Computed values

Calculations on a single Co adatom on Cu(111) with a quarter monolayer of S with r²SCAN+rVV10 (remark: not checked against measurements; the added element's arrangement is assumed) yield a minimum activation energy for surface diffusion by hopping of 0.493 eV.